At the r2SCAN with HSE06 band edges level, interstitial O in bixbyite In2O3 in Ia-3 shows a (1+/2+) charge transition level above the VBM of 0.39 eV, a (1+/2+) charge transition level below the CBM of 2.20 eV, a (0/1+) charge transition level above the VBM of 1.00 eV, a (0/1+) charge transition level below the CBM of 1.60 eV, a (2-/0) charge transition level above the VBM of 2.37 eV and a (2-/0) charge transition level below the CBM of 0.23 eV.

According to r2SCAN meta-GGA, skutterudite Co2Ge3S3 (01-12) (S termination above Ge, from the bulk band edges) has a VBM depth below vacuum of 4.8 eV.

At the HSE06 hybrid DFT level, Mg on C's site next to P on C's site in C in Fd-3m shows a pairing energy for Fermi level at the valence band maximum (> 0 is attractive) of 0.27 eV, a pairing energy for Fermi level in the middle of the gap (> 0 is attractive) of 1.50 eV, a pairing energy for Fermi level at the conduction band minimum (> 0 is attractive) of 0.93 eV and a pairing energy for neutral defects (> 0 is attractive) of 4.21 eV.

According to r2SCAN+rVV10 with HSE06 band edges, I replacing Te in InTe in R3m, No. 160 (at (0, 0, 0.49), Wyckoff 3a) has a (1-/1+) charge transition level above the VBM of 0.68 eV and a (1-/1+) charge transition level below the CBM of 0.34 eV.

According to r2SCAN+rVV10, Sr2CuAl in R3m, No. 160 has a net magnetization of 0.026 T and a spin polarisation P(E_F) of 28 %.

At the r2SCAN meta-GGA level, TiGeO4 (100) in Cmmm, No. 65 (O termination above TiGeO2) shows a surface energy per unit area of 0.8 J m-2.

According to r2SCAN meta-GGA, a defect pair of Cl replacing O and N replacing O in alpha-Al2O3 in R-3c, No. 167 (remark: the host may rearrange around Cl_O–N_O(-2); at or just beyond a band edge in HSE06) has a (2-/0) charge transition level above the VBM of 7.43 eV.

At the r2SCAN+U level, RbCrV2O7 (100) in P2/c, No. 13 (a half-occupied layer of Rb termination above O) shows a local moment on the chromium atoms nearest the surface of 2.37 μ_B.

At the HSE06 hybrid DFT level, Al on Ti's site next to Mg on Ti's site in anatase TiO2 in I41/amd shows a metastable (2-/1-) charge transition level above the VBM of 1.71 eV, a metastable (2-/1-) charge transition level below the CBM of 1.94 eV, a metastable (3-/2-) charge transition level above the VBM of 1.13 eV and a metastable (3-/2-) charge transition level below the CBM of 2.52 eV.

According to HSE06 hybrid DFT, the (010) surface of BiCuPdS3 in P212121 (ending in BiCuPdS3 over BiCuPdS3, pattern: 2 of 2 that end so, from the bulk band edges) has an electron affinity of 4.5 eV.

According to r2SCAN+rVV10, KPb2Br5 (001) in I4/mcm, No. 140 (a half-occupied layer of K termination above 2 Br) has an outward shift δz of outer K atoms with respect to mid-slab of -0.44 Å.

According to r2SCAN with HSE06 band edges, As replacing Ge in GeSi3 in P-4m2, No. 115 has a number of unpaired electrons per defect of charge +1 of 0.00 and a number of unpaired electrons per defect of charge 0 of 1.

According to HSE06 hybrid DFT, Ta on W's site in Ba3W2O9 in R-3c (remark: further charges may be stable) has a (0/1+) charge transition level above the VBM of 0.56 eV, a (0/1+) charge transition level below the CBM of 4.45 eV, a (1-/0) charge transition level above the VBM of 0.95 eV and a (1-/0) charge transition level below the CBM of 4.06 eV.

According to r2SCAN with HSE06 band edges, a missing Cu atom in CaCu2S2 in P-3m1, No. 164 (at the defect's most favorable μ limit) has a defect formation enthalpy with the Fermi energy at midgap of -0.34 eV.

At the r2SCAN meta-GGA level, GdP5 (10-1) in P21/m, No. 11 (2 P termination above GdP2, from the bulk band edges) shows a VBM depth below vacuum of 5.5 eV.

According to r2SCAN with HSE06 band edges, interstitial O in BaGeO3 in P212121 has a (1+/2+) charge transition level above the VBM of 0.09 eV, a (1+/2+) charge transition level below the CBM of 5.40 eV, a (0/1+) charge transition level above the VBM of 1.36 eV, a (0/1+) charge transition level below the CBM of 4.13 eV, a (1-/0) charge transition level above the VBM of 2.96 eV and a (1-/0) charge transition level below the CBM of 2.53 eV.